DFT results

compound & functional & remark & result \\
\hline
film of orthorhombic YF$_3$ (101) on cubic Fe (110) & r²SCAN+rVV10 & this method missed its lab check & optical dielectric constant of the film along the surface normal 2.56 \\
amorphous SiO$_2$/predominantly crystalline HfO$_2$ with an oxide layer of 50% lithium and 50% scandium & r²SCAN with HSE06's opening & a learned potential made the glass & calculated band gap of the slab 4.931 eV \\
Ag (111)/LaPO$_4$ (001) (monazite type) interface & r²SCAN+rVV10 with HSE06 band edges & - & barrier height Φ$_{Bn}$ 3.24 eV \\
1L α-In$_2$Se$_3$ (tetrahedral In down)/graphite & r²SCAN+rVV10 with HSE06 band edges & this method failed a lab check: a barrier's change between two contacts, against spectra & barrier height Φ$_{Bn}$ 0.523 eV; barrier height Φ$_{Bp}$ 1.015 eV \\